Calculations on an O atom (bonded to 3 Ga; 2.61 Å from the defect) at interstitial H (charge +1; as a hydroxyl; nearest metals Ga at 2.3 Å, In at 2.6 Å, Ga at 2.7 Å, In at 2.9 Å and In at 2.9 Å) in indium gallium oxide (amorphous, 1 In per 5 Ga) with DFT (r2SCAN) (remark: such values missed their lab check; a learned potential made the glass) yield a ¹⁷O C_Q of 6.71 MHz and an EFG tensor asymmetry of 0.23. Calculations on an O atom (bonded to 2 In, 1 Ga and 1 Zn; 2.60 Å from the defect) at interstitial H (charge -1; as H on metal; nearest metals Ga at 1.6 Å, In at 2.0 Å, Zn at 3.0 Å, Ga at 3.1 Å and In at 3.5 Å) in amorphous In-Ga-Zn oxide (In:Ga:Zn = 2:3:1) with LAK on r2SCAN geometries (remark: such values missed their lab check; a learned potential made the glass; usually not the lowest form at this charge; includes a lasting rearrangement of the glass) yield a ¹⁷O C_Q of -2.90 MHz.